{"compound": "cubic diamond (C)", "system": "Cu_i center, uncharged, spin magnetic moment 1 μB", "method": "r2SCAN + T-matrix and Boltzmann transport", "remark": "this method missed its lab check; leaves out scattering by the defect's spin or reorientation; rough, as it's largely extrapolated to long waves; rough, as its electronic state depends on the k-points; rough, as an atom is too loosely held to be harmonic; the force constants are rough", "lattice thermal conductivity at 300 K (1e21 defects/cm³) [W/(m K)]": 124}